## gas-phase ion-pair formation e⁻ + GaH2(OiPr) → GaH(OiPr)⁺ + H⁻ + e⁻
CCSD(T)//ωB97X-D3(BJ) results
remark: not checked against measurements
Eth (thermochemical, 0 K): 9.49 eV

## gas-phase dissociative electron attachment e⁻ + Rh(C5Me5)(CO)2 → Rh(CO)2⁻ + C5Me5
B2GP-PLYP-D3(BJ)//ωB97X-D3(BJ) results
remark: not checked against measurements
Eth (thermochemical, 0 K): 1.66 eV

## gas-phase ion-pair formation e⁻ + SnH(NMe2) → SnH⁺ + NMe2⁻ + e⁻
PBE0-D3(BJ)//ωB97X-D3(BJ) results
remark: not checked against measurements
Eth (thermochemical, 0 K): 9.55 eV

## gas-phase dissociative ionization e⁻ + InH2(SMe) → InH2⁺ + SMe + 2 e⁻
CCSD(T)//ωB97X-D3(BJ) results
remark: not checked against measurements
Eth (thermochemical, 0 K): 9.81 eV

## the gas-phase ion-pair formation e⁻ + GaMe3(NMe3) → GaMe3⁻ + NMe3⁺ + e⁻
r²SCAN-D4//ωB97X-D3(BJ) results
remark: not checked against measurements
Eth (thermochemical, 0 K): 8.38 eV

## gas-phase ion-pair formation e⁻ + AlMe(nBu) → Al(nBu)⁺ + CH3⁻ + e⁻
B2GP-PLYP-D3(BJ)//ωB97X-D3(BJ) results
remark: not checked against measurements
Eth (thermochemical, 0 K): 9.06 eV

## gas-phase dissociative ionization e⁻ + Ir(Me-amd)(cod) → Ir(cod)⁺ + Me-amd + 2 e⁻, Me-amd: N,N'-dimethylacetamidinato, cod: 1,5-cyclooctadiene
PBE0-D3(BJ)//ωB97X-D3(BJ) results
remark: not checked against measurements
Eth (thermochemical, 0 K): 10.52 eV

## gas-phase dissociative electron attachment e⁻ + Ta(NtBu)F → Ta(NtBu)⁻ + F
B2GP-PLYP-D3(BJ)//ωB97X-D3(BJ) results
remark: not checked against measurements; spin-contaminated
Eth (thermochemical, 0 K): 5.84 eV

## gas-phase ion-pair dissociation e⁻ + ZrCl2Br → ZrCl2⁺ + Br⁻ + e⁻
PBE0-D3(BJ)//ωB97X-D3(BJ) results
remark: not checked against measurements
Eth (thermochemical, 0 K): 8.52 eV

## process SiCl2Br2(g) + e⁻ → SiClBr2(g) + Cl⁺(g) + 2e⁻
ωB97M-V//ωB97X-D3(BJ) results
remark: not checked against measurements
Eth (thermochemical, 0 K): 17.61 eV

## process TaCl2I(g) + e⁻ → TaClI(g) + Cl⁺(g) + 2e⁻
B2GP-PLYP-D3(BJ)//ωB97X-D3(BJ) results
remark: not checked against measurements; a ground state's spin is unsure
Eth (thermochemical, 0 K): 17.71 eV

## gas-phase dissociative ionization e⁻ + AlCl3(py) → AlCl3⁺ + pyridine + 2 e⁻, py: pyridine
PBE0-D3(BJ)//ωB97X-D3(BJ) results
remark: not checked against measurements
Eth (thermochemical, 0 K): 12.97 eV

## gas-phase ion-pair formation e⁻ + InH2(OSiMe3) → InH(OSiMe3)⁺ + H⁻ + e⁻
CCSD(T)//ωB97X-D3(BJ) results
remark: not checked against measurements
Eth (thermochemical, 0 K): 9.00 eV

## gas-phase electron-impact dissociative ionization Si(CF3)F + e⁻ → Si(CF3)⁺ (rearranged) + F + 2e⁻
B2GP-PLYP-D3(BJ)//ωB97X-D3(BJ) results
remark: not checked against measurements
Eth (thermochemical, 0 K): 12.75 eV

## gas-phase dissociative electron attachment e⁻ + SiH2(nBu) → SiH(nBu)⁻ + H
ωB97M-V//ωB97X-D3(BJ) results
remark: not checked against measurements
Eth (thermochemical, 0 K): 2.07 eV

## dissociative electron capture by gaseous WHCl4 to give WCl4 + H⁻
CCSD(T)//ωB97X-D3(BJ) results
remark: not checked against measurements
Eth (thermochemical, 0 K): 1.19 eV

## gas-phase dissociative electron attachment e⁻ + PCl2(SMe) → PCl(SMe) + Cl⁻
PBE0-D3(BJ)//ωB97X-D3(BJ) results
remark: not checked against measurements
Eth (thermochemical, 0 K): -0.23 eV

## reaction MoH2F3(g) + e⁻ → MoH2F2⁻(g) + F(g)
ωB97M-V//ωB97X-D3(BJ) results
remark: not checked against measurements; a ground state's spin is unsure
Eth (thermochemical, 0 K): 2.90 eV

## the gas-phase dissociative electron attachment e⁻ + Rh(OAc) → Rh + OAc⁻
r²SCAN-D4//ωB97X-D3(BJ) results
remark: not checked against measurements; a ground state's spin is unsure; an atom's spin-orbit lowering may be too small
Eth (thermochemical, 0 K): 0.47 eV

## gas-phase dissociative ionization e⁻ + B(CH2Ph)Cl2 → B(CH2Ph)Cl + Cl⁺ + 2 e⁻
B2GP-PLYP-D3(BJ)//ωB97X-D3(BJ) results
remark: not checked against measurements
Eth (thermochemical, 0 K): 18.04 eV

## gas-phase dissociative electron attachment e⁻ + AsHPh → AsH + Ph⁻
ωB97M-V//ωB97X-D3(BJ) results
remark: not checked against measurements
Eth (thermochemical, 0 K): 1.98 eV

## the gas-phase dissociative electron attachment e⁻ + GeH2(NMe2)2 → GeH(NMe2)2⁻ + H
B2GP-PLYP-D3(BJ)//ωB97X-D3(BJ) results
remark: not checked against measurements
Eth (thermochemical, 0 K): 1.77 eV

## gas-phase ion-pair formation e⁻ + SiMe2(NHSiMe3) → SiMe2⁻ + NHSiMe3⁺ (rearranged) + e⁻
r²SCAN-D4//ωB97X-D3(BJ) results
remark: not checked against measurements
Eth (thermochemical, 0 K): 8.95 eV

## the gas-phase dissociative electron attachment e⁻ + Se(NEtMe)(OH) → Se(OH)⁻ + NEtMe
CCSD(T)//ωB97X-D3(BJ) results
remark: not checked against measurements
Eth (thermochemical, 0 K): 0.54 eV

## the gas-phase dissociative electron attachment e⁻ + AlH(OH2) → AlH⁻ + H2O
r²SCAN-D4//ωB97X-D3(BJ) results
remark: not checked against measurements; a structure keeps a stray imaginary mode
Eth (thermochemical, 0 K): 0.01 eV

## gas-phase ion-pair formation e⁻ + tmeda → (CH3)2NCH2CH2N(CH2)CH3⁺ + H⁻ + e⁻, parent molecule: tetramethylethylenediamine
B2GP-PLYP-D3(BJ)//ωB97X-D3(BJ) results
remark: not checked against measurements
Eth (thermochemical, 0 K): 8.35 eV

## polar dissociation of an isolated AlH(NH2) molecule to AlH⁺ and NH2⁻ by electron impact
CCSD(T)//ωB97X-D3(BJ) results
remark: not checked against measurements
Eth (thermochemical, 0 K): 10.62 eV

## gas-phase ion-pair dissociation e⁻ + AlHF → AlF⁺ + H⁻ + e⁻
PBE0-D3(BJ)//ωB97X-D3(BJ) results
remark: not checked against measurements
Eth (thermochemical, 0 K): 10.44 eV

## gas-phase dissociative electron attachment e⁻ + Zn(NEtMe)2 → Zn(NEtMe) + NEtMe⁻
r²SCAN-D4//ωB97X-D3(BJ) results
remark: not checked against measurements
Eth (thermochemical, 0 K): 2.33 eV

## gas-phase dissociative ionization e⁻ + Rh(iPr-amd)(CO) → Rh(CO)⁺ + iPr-amd + 2 e⁻, iPr-amd: N,N'-diisopropylacetamidinato
PBE0-D3(BJ)//ωB97X-D3(BJ) results
remark: not checked against measurements
Eth (thermochemical, 0 K): 11.02 eV

## reaction Al(CF3)Cl2(g) + e⁻ → Al(CF3)Cl⁻(g) + Cl(g)
CCSD(T)//ωB97X-D3(BJ) results
remark: not checked against measurements
Eth (thermochemical, 0 K): 2.52 eV

## process e⁻ + Mo(CO)2(NH3) → Mo(CO)(NH3)⁻ + CO (DEA, gas phase)
ωB97M-V//ωB97X-D3(BJ) results
remark: not checked against measurements; a ground state's spin is unsure; spin-contaminated
Eth (thermochemical, 0 K): 1.14 eV